Computed values

r2SCAN+rVV10 predicts that Mg3MnTe4 (No. 115) (for T = 300 K) has a frequency below which heat is carried in 100 nm grains (50%) of 47 cm-1 and a frequency below which heat is carried in 100 nm grains (90%) of 84 cm-1.

r2SCAN+U gives lutetium chromite (No. 62) (for T = 300 K) a lattice thermal conductivity of 8.1 W/(m K), an isotopically pure lattice thermal conductivity of 8.1 W/(m K), a lattice thermal conductivity in 100 nm grains of 4.6 W/(m K), a lattice thermal diffusivity of 2.7 mm²/s, an isochoric heat capacity of 2.95 MJ/(m³ K) and a heat capacity weighted anharmonic linewidth percent of frequency of 1.5.

r2SCAN+U gives FeCrO4F (No. 15) (remark: without LO-TO splitting) a highest zone-center phonon frequency of 983 cm⁻¹.

DFT (r2SCAN) predicts that C49 hafnium disilicide has a mean linear thermal expansion (1000 K) of 9.9 ppm/K and a mean linear thermal expansion (1300 K) of 10.0 ppm/K.

r2SCAN+rVV10 predicts that In7S10 (No. 155) has a mean on site force constant (In) of 159 N/m and a mean on site force constant (S) of 127 N/m.

DFT (r2SCAN) predicts that Y2Mg2Ru (No. 139) has a resistivity at 300 K (a) of 14 μΩ cm and a resistivity at 300 K (c) of 9.4 μΩ cm.

HSE06 with spin–orbit coupling predicts that Cu2InGaTe2Se2 (No. 5) has a undoped Seebeck coefficient (best conducting, 600 K) of -362 μV/K, a undoped Seebeck coefficient (best conducting, 900 K) of -261 μV/K, a undoped Seebeck coefficient (second, 600 K) of -548 μV/K, a undoped Seebeck coefficient (second, 900 K) of -358 μV/K, a undoped Seebeck coefficient (third, 600 K) of -482 μV/K and a undoped Seebeck coefficient (third, 900 K) of -318 μV/K.

r2SCAN+rVV10 predicts that Rb2PdSe2 (No. 71) has a rms displacement along one axis at 0 K (Rb) of 0.053 Å, a rms displacement along one axis at 0 K (Pd) of 0.039 Å and a rms displacement along one axis at 0 K (Se) of 0.045 Å.